Simulation summary

crystal & symmetry & case & method & result \\
\hline
Co2GeS4 & I-42m & - & r²SCAN & polycrystalline transverse sound velocity 2.754 km/s; Debye temperature derived from elastic moduli 334.2 K \\
Ba3LaO4 & C2/m & -4.5% (001) biaxial strain & vdW-DF2 & V/N 20.3 A^3/atom \\